Simulation summary

Calculations on CaMgAsBr [P4/nmm] with MACE-MPA-0 (machine-learned potential) yield a volume per atom of 26.0 Å³/atom.
With DFT-PBEsol, we obtain for tetragonal In3P2As [I-4m2] a minimum optical phonon frequency ω_min at the Γ point (imaginary modes negative) of 52.67 cm^-1.
Calculations on tetragonal MoRhAl [I4mm] with RPA@r²SCAN (remark: doubtful: it includes the strain energy of another functional's geometry) yield a ΔEf of -0.48 eV atom⁻¹.
Calculations on rhombohedral ordered Cd0.75Hg0.25Te [R3m] (+0.75% uniaxial strain parallel to [1-100]) with DFT-HSE06 yield a minimum optical phonon frequency ω_min at the Γ point (imaginary modes negative) of 21.80 cm^-1.
Calculations on rhombohedral InB4As2P3 [R3m] with MACE-MPA-0 (machine-learned potential) (remark: doubtful: it relaxed to a cell whose proportions differ from the given one's by over 8%) yield a bulk modulus B of 115 GPa.
With DFT-PBEsol, we obtain for β-Al2TiO5 [Cmcm] (+2% uniaxial strain parallel to [001]) a minimum optical phonon frequency ω_min at the Γ point (imaginary modes negative) of 146.9 cm^-1, an average high-frequency dielectric constant of 4.163 and a zero-frequency electronic refractive index (directional average) of 2.040. Experiment gives unstrained Al2TiO5 (Cmcm) a refractive index of 2.025 (at 589 nm, least principal value).
Calculations on trigonal ordered AlAs0.5Sb0.5 [P3m1] (ε_biax = +1% in the (0001) plane) with LDA+SOC yield a total energy per atom referenced to zero strain of 2.077 meV/atom and a ⟨σ∥⟩ (tension positive) of 1.335 GPa.
With DFT-r2SCAN, we obtain for Hf4Te3Se [C2] a volume per atom of 22.5 Å³/atom.
Calculations on TlAsS2 [R3m] with LC-ωPBE+SOC yield a calculated band gap of 5.19 eV. Experiment gives TlAsS2 (lorandite, P21/c) a band gap of 1.8 eV.
Calculations on tetragonal ScYInGa [P4mm] with MACE-MPA-0 (machine-learned potential) yield an arithmetic mean of the Voigt and Reuss shear moduli of 16.63 GPa, a VRH Young's modulus of 45.68 GPa, a second-order elastic constant C11 of 69.81 GPa, a second-order elastic constant C12 of 49.40 GPa, a second-order elastic constant C13 of 60.04 GPa and a second-order elastic constant C33 of 70.71 GPa.
Calculations on cubic Fr2MoCuI6 [Fm-3m] (at 1.5 gigapascals) with PBE0 (remark: not the ground state) yield a minimum optical phonon frequency ω_min at the Γ point (imaginary modes negative) of 24.22 cm^-1.
With DFT-r2SCAN, we obtain for Mg2AgAlS4 [I-42m] a static dielectric constant ε0 of 6.9.
With DFT-PBEsol, we obtain for monoclinic Cu2CdSiS3Se [Cm] a bulk modulus B of 81 GPa.
With SevenNet-0 (machine-learned potential), we obtain for tetragonal TiNbNi [I4mm] an arithmetic mean of the Voigt and Reuss shear moduli of 21.83 GPa, a VRH Young's modulus of 62.70 GPa, a second-order elastic constant C11 of 195.0 GPa, a second-order elastic constant C12 of 157.5 GPa, a second-order elastic constant C13 of 145.8 GPa and a second-order elastic constant C33 of 193.1 GPa.
With DFT (LDA), we obtain for CsI2 [C2/m] a volume per atom of 47.3 Å³/atom.
With DFT-PBEsol, we obtain for AuGeTaO5 [C2/c] (on the lattice of AgGeTaO5) (remark: doubtful) an average high-frequency dielectric constant of 5.702 and a zero-frequency electronic refractive index (directional average) of 2.388.
With MACE-MPA-0 (machine-learned potential), we obtain for monoclinic Na2LiNb3O6 [Cm] a volume per atom of 11.1 Å³/atom.
Calculations on hexagonal ZrNiP [P6_3/mmc] with DFT-r2SCAN yield a c-axis resistivity scaling figure of merit (ρ0λ) of 11.38 10⁻¹⁶ Ω m².
With DFT-r2SCAN, we obtain for orthorhombic Si2CGe [Fmm2] a ΔEf of 0.35 eV atom⁻¹.
Calculations on PbSi2CGe2 [P3m1] (+2% biaxial strain in the (11-20) plane) with WC yield a volume per atom of 21.4 Å³/atom.
Calculations on orthorhombic NbMoSi2 [Imm2] with r²SCAN+SOC yield a density of states within about 0.2 eV of the Fermi energy of 0.570 states/eV per atom and an average Fermi velocity of 3.351 10⁵ m/s.
Calculations on orthorhombic InAl6P7 [Imm2] with r²SCAN+D3(BJ)-ATM yield a volume per atom of 21.0 Å³/atom.
Calculations on tetragonal ScCuCo2C [P4/mmm] with rev-vdW-DF2 yield a volume per atom of 11.4 Å³/atom.
Calculations on orthorhombic AgPdSn [Amm2] (lattice parameters set to AgInSn values) with SCAN+rVV10 yield a density of states within about 0.2 eV of the Fermi energy of 0.386 states/eV per atom and an average Fermi velocity of 7.551 10⁵ m/s.
With DFT-HSE06, we obtain for MgCdSnSeS2 [Cm] an enthalpy of mixing ΔH_mix from the P3m1 end members MgCdSnS3 and MgCdSnSe3 of 5.545 meV/atom.
With MS0, we obtain for cubic IrSb2 [Fm-3m] a volume per atom of 21.9 Å³/atom.
With r²SCAN+rVV10, we obtain for tetragonal TaWCo6 [P4/mmm] a density of states within about 0.2 eV of the Fermi energy of 0.826 states/eV per atom.
Calculations on cubic Sr6HfO8 [Fm-3m] with SevenNet-0 (machine-learned potential) yield a bulk modulus B of 88 GPa.
Calculations on trigonal Ir2Ni [P-3m1] (-1% uniaxial strain parallel to [11-20]) with DFT-PBEsol yield a density of states within about 0.2 eV of the Fermi energy of 1.295 states/eV per atom, an average Fermi velocity of 3.902 10⁵ m/s, an electron spin polarization in an energy window around EF of -4.79 %, a largest single-site spin moment (m_max) of 0.086 μ_B, a total energy per atom referenced to zero strain of 2.133 meV/atom and a uniaxial stress σ (positive in tension) of -5.389 GPa.
With MS2, we obtain for cubic NbRhPb [F-43m] (remark: doubtful: it includes the strain energy of another functional's geometry) a ΔEf of -0.22 eV atom⁻¹.
With DFT-r2SCAN, we obtain for orthorhombic Hg3SSe2 [Cmc2_1] a ΔEf of -0.24 eV atom⁻¹.
With mBJ, we obtain for MgCd2Zn5O8 [P3m1] a conduction-band effective mass of 0.40 mₑ.